Computed values

[HSE06 on r²SCAN geometries] amorphous oxide of Ga and Zn in the atomic ratio 1:1, Zn atom (neighbours O at 1.93, 1.94, 1.95 and 2.05 Å; nearest metal Zn at 2.86 Å; 5.04 Å from the defect) at an O vacancy (charge +1; the missing O was bonded to 2 Ga and 1 Zn; nearest metals Ga at 1.8 Å, Zn at 2.1 Å, Ga at 2.6 Å, Zn at 3.2 Å and Ga at 3.5 Å) (remark: a learned potential made the glass; this form is never the stable one in HSE06): integrated s spin density within the atom's PAW sphere = 0.003 electrons, atomic p spin population (PAW sphere) = 0.004 electrons, atomic d spin population ρ_d within the PAW radius = 0.002 electrons
[ωB97M-V//ωB97X-D3(BJ)] the gas-phase dissociative ionization e⁻ + YH(vinyl)2 → YH(vinyl)⁺ + C2H3 + 2 e⁻ (remark: not checked against measurements): thermochemical onset at 0 K = 9.26 eV
[HSE06 on r²SCAN geometries] amorphous In-Ga-Zn oxide (In:Ga:Zn = 10:1:1), O atom (neighbours In at 2.11 Å (which has 4 O), In at 2.14 Å (6 O), In at 2.20 Å (5 O), In at 2.21 Å (6 O); 2.64 Å from the defect) at an O vacancy (charge +1; the missing O was bonded to 4 In; nearest metals In at 2.2 Å, In at 2.2 Å, In at 2.3 Å, In at 2.3 Å and In at 3.4 Å) (remark: not checked against measurements; a learned potential made the glass; it may ionize in a larger cell; this form is never the stable one in HSE06): ¹⁷O isotropic hyperfine coupling constant = -70.1 MHz, smallest-magnitude principal value of the ¹⁷O hyperfine tensor = -61.7 MHz, principal value of A(¹⁷O) with the second-largest magnitude = -62.3 MHz, ¹⁷O hyperfine tensor eigenvalue of greatest magnitude = -86.3 MHz
[harmonic transition-state theory on optB88-vdW//rev-vdW-DF2] reaction Me-amd* → CH3NC(CH3)NCH2* + H* on Al/Ir-terminated IrAl(110), Me-amd: N,N'-dimethylacetamidinate (remark: the same calculation in rev-vdW-DF2 missed its lab check on barriers): log10 k_fwd (s⁻¹) at 200 °C = 6.8, log10 k_fwd (s⁻¹) at 300 °C = 7.9, log10 k_fwd (s⁻¹) at 400 °C = 8.6, 300 °C reverse rate constant per site at unit coverages, log10(k/s⁻¹) = 2.7
[optB88-vdW//r²SCAN+rVV10] bare Ru(0001), reaction MoCl5 → MoCl4* + Cl* at a full inhibitor layer of 3-hexyne (bound by hexyne → C6H9* + ½ H2; 3.2 per nm²), less one molecule per cell,, 1.57 nm² cell (remark: not checked against measurements; an unconfirmed saddle): energy of the transition state with respect to the separated reactants = -1.63 eV, E_a from the adsorbed state = 0.57 eV, ΔE_TS, inhibited minus uninhibited surface, each at its best site = 3.32 eV
[RPBE] substitutional As on the Si sublattice at the Σ5 (310)/[001] STGB in fluorite CoSi2, one solute atom per 0.89 nm² (remark: not checked against measurements; the host has moments that may be an artifact; the fracture surfaces are metastable): Rice-Wang embrittlement energy per solute atom, signed negative for embrittlers and positive for cohesion enhancers, solute at its lowest-energy site on either fracture surface = -1.15 eV
[r²SCAN on r²SCAN+rVV10 geometries] clean Si(100)-p(2×2) surface with asymmetric dimers, intact adsorbed SiCl2, coverage 0.85 per nm² (remark: at best metastable, as a reacted form is lower): adsorbate-induced vacuum level shift relative to the adsorbate-free surface = 0.07 eV
[r²SCAN+rVV10] a free-standing (100) film of 8 cation layers cut from rock salt (Fm-3m) MgO, 2×2 cell, with 2 NH3 taken up on each face per 35 Å² cell (remark: the same calculation in HSE06 missed its lab check; sensitive to the arrangement of H; the k-mesh can miss a band edge): IP (bulk VBM, average of both sides) = 3.55 eV
[rev-vdW-DF2//r²SCAN+rVV10] amorphous HfO2 film surface with an areal OH density of 6.7/nm², reaction [C5H7O2]* + Ru(tmm)(CO)3 → [C5H7O2]Ru(tmm)(CO)2* + CO (Ru(tmm)(CO)3 = tricarbonyl(trimethylenemethane)ruthenium) at a full inhibitor layer of acetylacetone (enol) (bound by Hacac + OH* → C5H7O2* + H2O; 3.3 per nm²), 1.19 nm² cell (remark: not checked against measurements; one patch of a glass that a learned potential made): energy of the transition state with respect to the separated reactants = 1.87 eV, E_a from the adsorbed state = 2.34 eV, reaction energy to the adsorbed products, relative to the separated reactants = 1.46 eV, overall reaction energy, separated reactants to separated products = 1.46 eV
[ωB97M-V//ωB97X-D3(BJ)] gas-phase fragmentation of the AsO2Br⁻ anion to Br⁻ and neutral AsO2 (remark: not checked against measurements): E_diss at 0 K = 1.83 eV
[ωB97M-V/SMD//B3LYP-D4 with no outer waters] [Co(H2O)6]³⁺ + HO2⁻ ⇌ [Co(HO2)(H2O)5]²⁺ + H2O in water, ligand, in any protonation state: peroxide (remark: this method missed its lab check; the method's mean absolute error on like measurements is 8.1 log units; a ligand is largely a radical, so the oxidation state is only formal): lg K for complex formation at 25 °C = 40.1, standard reaction free energy ΔG° at 25 °C = -229.0 kJ mol⁻¹
[r²SCAN ΔSCF on r²SCAN+rVV10 geometries] clean (111) surface of rhodium, Cl atom (in ClIn; bonded to In) of reacted InCl3 (split into ClIn (on Rh) and 2 × Cl (on Rh)), coverage 1.01 per nm² (remark: not checked against measurements; other products may be lower; a charge-transfer final state, so the main line may lie higher): Cl 2p3/2 BE shift (after adding the work function of the surface without adsorbates, reference: Cl attached to In in InCl3 vapor) = -2.83 eV, electronic relaxation part of the work-function-corrected chlorine 2p3/2 XPS shift vs. Cl attached to In in InCl3 vapour (Φ of the adsorbate-free surface added) = -2.15 eV
[r²SCAN] 2H-molybdenum disulphide, N–N defect pair (N(S)–N(S)), 2H polytype, at the measured lattice, charge 0, atom: Mo with 2 N at 2.03 Å and 4 S at 2.38 Å, 2.0 Å from the defect: ground-state Bader charge of Mo = 1.48 e, Bader charge difference Δq of Mo (defective minus pristine crystal) = 0.22 e
[DD-RSH-CAM] cubic aluminum antimonide (F-43m, No. 216), Zn on the Al site (Zn(Al)) (remark: this method missed its lab check): most positive stable charge state = 0.00 e, lowest thermodynamically stable charge state = -1 e
[r²SCAN + T-matrix and Boltzmann transport] diamond (carbon), F at a substitutional site (F(C)), charge +1, no free-carrier scattering, 1e20 defects/cm³ (remark: this method missed its lab check on dopants that give free carriers): thermal conductivity (lattice part, 200 K) = 1220 W m⁻¹ K⁻¹, thermal conductivity (lattice part, 400 K) = 534 W m⁻¹ K⁻¹, thermal conductivity (lattice part, 600 K) = 446 W m⁻¹ K⁻¹
[r²SCAN+rVV10//rev-vdW-DF2] elementary step MoO2(NH3)Br2* → MoO2Br2* + NH3* on the Mo/N termination of β-Mo2N(001) (remark: the same calculation in rev-vdW-DF2 missed its lab check): transition-state energy relative to the adsorbed reactant = 0.97 eV